Simulation summary

r²SCAN run on SrPd2AsP3 [Imm2], -1.6% biaxial strain in the (010) plane finished: d_max from As to its first coordination shell = 2.479 angstrom, strain component in the direction normal to (010) = 0.982 %